Computed values

Calculations on Cr(NH₂)₃ (space group P6₃/m, hexagonal) with r²SCAN+rVV10 yield a mass density of 1.93 g/cm^3, a signed distance to the hull of all other phases (positive above) of 19 meV per atom and a cohesive energy Ec of 3.67 eV/atom. Calculations on (SCl₃)(AsF₆) (space group P6₃, hexagonal) with r²SCAN+D4 yield a mass density of 2.47 g/cm^3 and a signed distance to the hull of all other phases (positive above) of 49 meV per atom. Calculations on P₂TeO₇ (space group P1, triclinic) with r²SCAN yield a mass density of 3.70 g/cm^3, a signed distance to the hull of all other phases (positive above) of 7 meV per atom and a cohesive energy Ec of 4.78 eV/atom. With r²SCAN+rVV10, we obtain for ZrNBr (space group Pmmn) a mass density of 4.77 g/cm^3, a signed distance to the hull of all other phases (positive above) of 43 meV per atom and a cohesive energy Ec of 5.99 eV/atom.